Computed values

formula  space group  system  functional  Pd offset from the closest perfect-lattice Co site [Å]
cobalt disilicide  Fm-3m  single additional Pd atom, occupying a Co site after displacing its Co atom  DFT-r2SCAN  0.03